Calculated properties

r2SCAN+rVV10 run on ZnTe finished: average on-site IFC (Zn) = 88 N/m, average on-site IFC (Te) = 127 N/m
r2SCAN+rVV10 run on AgCdInS3 (Cm) finished: average on-site IFC (Ag) = 48 N/m, average on-site IFC (Cd) = 97 N/m, average on-site IFC (In) = 158 N/m, average on-site IFC (S) = 131 N/m
r²SCAN run on Ca₂RhSnO₆ (P2₁/c) finished: average on-site IFC (Ca) = 125 N/m, average on-site IFC (Rh) = 513 N/m, average on-site IFC (Sn) = 378 N/m, average on-site IFC (O) = 183 N/m
r²SCAN run on Ti₃Pt₄Bi₂Sb₂ (I4̄2m) finished: average on-site IFC (Ti) = 155 N/m, average on-site IFC (Pt) = 187 N/m, average on-site IFC (Bi) = 158 N/m, average on-site IFC (Sb) = 190 N/m
r²SCAN run on TbCu(SO₄)(OH)₃ (Pnma) finished: average on-site IFC (Tb) = 236 N/m, average on-site IFC (Cu) = 233 N/m, average on-site IFC (H) = 277 N/m, average on-site IFC (S) = 1229 N/m, average on-site IFC (O) = 377 N/m
r2SCAN+rVV10 run on Cs2O2 (Immm) finished: average on-site IFC (Cs) = 52 N/m, average on-site IFC (O) = 142 N/m
r²SCAN run on tetragonal scheelite BiVO₄ finished: average on-site IFC (Bi) = 120 N/m, average on-site IFC (V) = 697 N/m, average on-site IFC (O) = 199 N/m
r²SCAN run on Bi₂MgPtO₆ (P2₁/c) finished: average on-site IFC (Bi) = 174 N/m, average on-site IFC (Mg) = 142 N/m, average on-site IFC (Pt) = 677 N/m, average on-site IFC (O) = 178 N/m
r2SCAN+U run on brownmillerite-type Ca₂MnGaO₅ (Pnma) finished: average on-site IFC (Ca) = 125 N/m, average on-site IFC (Mn) = 311 N/m, average on-site IFC (Ga) = 360 N/m, average on-site IFC (O) = 176 N/m
r²SCAN run on KEuIrH₆ (F4̄3m) finished: average on-site IFC (K) = 62 N/m, average on-site IFC (Eu) = 65 N/m, average on-site IFC (Ir) = 516 N/m, average on-site IFC (H) = 91 N/m
r²SCAN run on AgGaCr₄Se₈ (F4̄3m) finished: average on-site IFC (Ag) = 77 N/m, average on-site IFC (Ga) = 118 N/m, average on-site IFC (Cr) = 167 N/m, average on-site IFC (Se) = 135 N/m
r2SCAN+rVV10 run on Ho2CdS4 (Fd-3m) finished: average on-site IFC (Ho) = 148 N/m, average on-site IFC (Cd) = 84 N/m, average on-site IFC (S) = 116 N/m